compound	space group	system	method	remark	result
clean GaN(10-10)	-	band of the antisymmetric N-C stretch of CH3 bonded to N (one mode per cell) at the reacting site after the step SiMe3(NMe2) → SiMe3* + NMe2*, supercell cross-section 1.0 nm²	rev-vdW-DF2	the product may have lower forms	ω_harm 1156 cm^-1
non-crystalline ZrSiO4	-	one H2 molecule, lowest-energy site in one cell, centered 2.33 Å from the nearest atom of the pristine glass, shortest contact H–O 2.07 Å	rev-vdW-DF2 on r²SCAN+rVV10 geometries	not checked against measurements; a learned potential made the glass	insertion energy (from the gas phase, negative when bound) 0.02 eV
amorphous As2Se3	-	reaction As-Se + HF → As-F + H-Se of one molecule with one As-Se bond, at one 2.49 Å bond picked for a low transition state, with the attacked As bonded to 3 Se, and the leaving Se to 2 As at an angle of 90° to the bond	PBE0-D3(BJ) on r²SCAN+rVV10 geometries	not checked against measurements; a learned potential made the glass	initial-state energy (molecule next to the bond) referenced to the free gas and the bare glass -0.24 eV
m-ZrO2	-	copper at the zirconium position (Cu_Zr), total magnetic moment 0 μB for q = -1 and 1 μB for q = -2	DD-r²SCAN	the spin is unsure; such barriers missed their lab check, and real ones can be far lower	classical electron capture barrier at charge -1 from the configuration coordinate diagram 2.27 eV; nonradiative electron capture barrier in the Marcus approximation, charge state -1 before capture 2.18 eV
system of one F atom and an unsupported 1H-WS2 monolayer with one vacant S site in its upper face	-	-	RPBE-D3(0) on r²SCAN+rVV10 geometries	r2SCAN+rVV10 missed the one such barrier measured; bonds of the sheet break open; the atom probably desorbs more easily than it passes; partly strain, at r2SCAN+rVV10's lattice constant	translocation barrier from the upper-side landing site 6.05 eV; permeation barrier from below, referenced to the landing site 3.80 eV
amorphous In-Zn oxide (In:Zn = 5:1)	-	O atom (bonded to 3 In and 1 Zn; 3.27 Å from the defect) at interstitial H (charge +1; as a hydroxyl; nearest metals In at 2.5 Å, In at 2.6 Å, In at 2.7 Å, In at 2.8 Å and In at 3.2 Å)	HSE06 on r²SCAN geometries	such values missed their lab check; a learned potential made the glass	C_Q(¹⁷O) 1.41 MHz
ZrHfO4	Pc	aluminum at the hafnium position adjacent to titanium at the hafnium position (Al_Hf–Ti_Hf), polar orthorhombic phase, Hf and Zr in alternate (001) planes, charge -2, spin 1/2, about C1 symmetry, nucleus: Zr with 7 O at 2.05 to 2.24 Å, 3.39 Å from the atom with the most spin	r²SCAN on HSE06 geometries	hardly checked against measurements for such a metal; the isotropic part is numerically unsure by about 3 MHz; the isotropic part lacks core polarization; in a test radical the isotropic part was over 25% off the all-electron value	⁹¹Zr Fermi contact term A_iso -8.16 MHz
TaN	P-62m	yttrium at the tantalum position (Y_Ta), lowest-energy inequivalent site, rich limits bounded by the elemental phases or spontaneous vacancy formation, competing compounds not considered	r²SCAN	not checked against measurements; may not be converged with the cell's size	Y impurity formation energy in the Ta-rich limit, referenced to bulk Y -0.57 eV; Y impurity formation energy in the N-rich limit, referenced to bulk Y -3.27 eV
bare tetragonal SrTiO3(001), SrO-ended	-	ordered monolayer of the amine C10H6F17N (R-NH2 → RNH2*, R = 1H,1H,2H,2H-perfluorodecyl), molecular coverage 1.65 nm⁻², 1 per periodic cell	rev-vdW-DF2	not checked against measurements	per-molecule reaction energy ΔE_r (from the uncoated surface and gaseous reactant, ΔE_r < 0 favorable) -1.44 eV; monolayer formation energy per unit area from the uncoated surface and the gas (negative if favourable) -2.4 eV/nm²
clean AlN (10-10)	-	reaction N2H4(g) → NH2* + NH2* (dissociative adsorption; NH2 goes to the Al atom and NH2 to the N atom) at two bonded surface atoms (bare Al and bare N), periodic surface cell, 1.23 nm²	r²SCAN+rVV10	not checked against measurements	adsorption energy prior to reaction, negative for binding -2.71 eV; E_rxn at the most stable site found (product vs. separated reactants) -3.23 eV
gas-phase dissociative ionization e⁻ + NiH(dmamp) → Ni(dmamp) + H⁺ + 2 e⁻	-	dmamp: 1-dimethylamino-2-methyl-2-propoxo	r²SCAN-D4//ωB97X-D3(BJ)	not checked against measurements	reaction threshold energy from thermochemistry at 0 K 16.61 eV
hydroxylated monoclinic HfO2(-111), with 2.3 terminal OH and 2.3 bridging OH per nm²	-	O atom (in C3H8AlO2; bonded to H and Al) of the adsorbed product of the step O-AlMe(OiPr)* + H2O → O-Al(OH)(OiPr)* + CH4 (earlier: AlMe2(OiPr) monomer binds at O-H and loses Me as CH4), coverage 0.76 per nm²	HSE06 ΔSCF on r²SCAN+rVV10 geometries	its lab check passed, but had no case like this; the product may have lower forms	O 1s core ionization energy (relative to the vacuum level of the surface with no adsorbate, calibrated using one experimental peak) 536.93 eV; O 1s CLS relative to the substrate component 1.74 eV
amorphous In-Zn oxide (In:Zn = 2:1)	-	O atom (bonded to 3 In; 2.64 Å from the defect) at an O vacancy holding two H (charge 0; as two H on metals; the missing O was bonded to 4 In; nearest metals In at 1.7 Å, In at 2.4 Å, In at 2.4 Å, In at 2.8 Å and Zn at 3.7 Å)	r²SCAN	not checked against measurements; a learned potential made the glass; includes a lasting rearrangement of the glass; with the core hole its sign may differ	O 1s XPS binding energy shift (initial-state approximation) referenced to the mean of all O sites in the defect-free film -0.36 eV; ΔE_B(O 1s, initial state) with respect to the same site in the defect-free cell 0.47 eV
zinc-blende ZnS	-	cadmium at the zinc position adjacent to a zinc-site vacancy (Cd_Zn–V_Zn), ground-state configuration along the migration path	HSE06	a rival form or path lies close; not checked against measurements	relaxation volume of the defect with charge -2, electron chemical potential at the VBM 2.0 Å³; relaxation volume for q = -2, E_F at the CBM -18.2 Å³
porous OSG (SiCOH) with CH3/Si = 2/3 (Si27C18O45H54 cell)	-	reaction Si-O + H2S → Si-SH + H-O of one molecule with one Si-O bond, at a typical Si–O–Si linkage of 149°, breaking bond 1.61 Å, target Si bonded to 4 O, leaving O to 2 Si	PBE0-D3(BJ) on r²SCAN+rVV10 geometries	the same calculation in r2SCAN+rVV10 missed its lab check on reaction energies; the glass is a bond-switching model	reaction energy relative to the gas-phase molecule and the pristine glass (negative = exothermic) 0.97 eV
elementary step HCHO* ⟶ CH2* + O* on a Ru(0001) surface precovered with hexafluoroacetylacetonate at 1.3 nm⁻²	-	1.59 nm² cell, hfac: hexafluoroacetylacetonate	harmonic transition-state theory on optB88-vdW//rev-vdW-DF2	the same calculation in rev-vdW-DF2 missed its lab check on clean surfaces' barriers; any barrier to entering the layer is left out	log10 of the reactive sticking probability at 300 °C, assuming no blocking by the layer -0.2
ScCp2Cl adsorbed on Al/Sc-terminated Al3Sc(111) precovered with 5.4 C2H5 per nm²	-	cell cross-section 2.03 nm^2	rev-vdW-DF2	this method missed its lab check on clean surfaces	adsorption energy, with more negative values meaning stronger binding -0.71 eV
monoclinic Ga2O3	-	zinc at the gallium position (Zn_Ga), Ga site, CN = 4 (O), d_avg = 1.84 Å, M = 1 μB (q = 0), 0 μB (q = -1), metastable at q = -1	r²SCAN	such values missed their lab check	1D effective phonon energy ħΩ, charge 0, 0/-1 CCD 38 meV; reorganization energy in charge state -1, from the optimized geometry of charge state 0 0.54 eV; electron–phonon coupling strength (Huang–Rhys factor) in charge state -1, from the geometry of charge state 0 9.2; 1D effective phonon energy ħΩ, charge -1, 0/-1 CCD 44 meV; full width at half maximum of the emission band at 0 K for electron capture at charge 0 0.44 eV
ring opening of adsorbed cyclo[CCHCHCHCHCH] to CHCHCHCHCCH* on W(110)	-	-	rev-vdW-DF2	this method missed its lab check	forward barrier E_a,fwd, referenced to the adsorbed reactant 0.68 eV
bare Rh(111)	-	ordered monolayer of the phosphonic acid C7H9O3P (R-PO(OH)2 → RPO3H* + ½ H2, R = benzyl), 4.02 molecules per nm², 2 per cell	optB88-vdW on rev-vdW-DF2 geometries	not checked against measurements; noisy by about 0.05 eV	WF of the uncoated surface 5.46 eV
amorphous In2O3 (a-In2O3)	-	O atom (bonded to 4 In; 2.61 Å from the defect) at an O vacancy with one H 3.3 Å away (charge -1; as H on metal; the missing O was bonded to 3 In; the metals nearest to the vacant site are In at 1.4 Å, In at 1.9 Å, In at 2.3 Å, In at 3.1 Å and In at 3.8 Å)	r²SCAN	not checked against measurements; a learned potential made the glass; metals trap two of the electrons, and in HSE06 such forms are almost never as stable as charge +1; without the cell's charged background, about 0.2 eV higher per unit of positive charge; with the core hole its sign may differ	O 1s XPS binding energy shift (initial-state approximation) referenced to the mean of all O sites in the defect-free film 0.11 eV; ΔE_B(O 1s, initial state) with respect to the same site in the defect-free cell -0.14 eV
slab of Pca2_1 Hf0.5Zr0.5O2(111) in contact on both sides with the (111) surface of short-circuited rhodium electrodes	-	6 cation planes thick, ordered alloy, fcc Rh strained to fit the film, abrupt single-domain model, polarization counted from cubic fluorite, with 1/2 N added for each outermost cation at its top interface, polarized away from the top interface, at the interface that the polarization points away from	r²SCAN+rVV10	not checked against measurements	number of contacts from film N to electrode Rh, normalized by interface area 13.3 per nm²; shortest N(film)–Rh(electrode) distance 1.87 Å; average contact length d_avg from nitrogen in the film to rhodium in the electrode 1.91 Å; number of contacts from film O to electrode Rh, normalized by interface area 4.4 per nm²; shortest O(film)–Rh(electrode) distance 2.03 Å; average contact length d_avg from oxygen in the film to rhodium in the electrode 2.07 Å
α-cristobalite SiO2(101) slab with 4.9 single Si–OH groups per square nanometer of surface	-	reaction O-SiH3* + O → O-SiH2* + OH (hydrogen abstraction by a radical; following O-H* + SiH3(NiPr2) → O-SiH3* + HNiPr2; the grafted Si is bonded to one O of the surface), slab area 1.63 nm² per cell	r²SCAN+rVV10	-	zero-point vibrational energy (ZPVE) correction to the energy of reaction, from separated reactants to separated products -0.04 eV
heavily tin-doped BP (F-43m, 2.7×10²¹ dopant atoms/cm³ on 6.25% of the boron sites)	-	neutral dopants in a periodic supercell, undoped r2SCAN lattice parameters, without SOC	HSE06 on r²SCAN geometries	this method missed its lab check; the Fermi level is uncertain	E_F − E_V 2.097 eV